First-principles data

According to r2SCAN+rVV10, Fm-3m CaSe(100) on Amm2 La4O4Se3(010), fit 2 has a work of separation of 0.782 J/m², a shortest distance across of 2.35 Å and an interface dipole of 1.17 eV.
According to r2SCAN+rVV10, Pr2O2S(0001) on top of CuInO2(01-12) has a work of separation of 1.26 J/m², a shortest distance across of 2.23 Å and an interface dipole of -0.664 eV.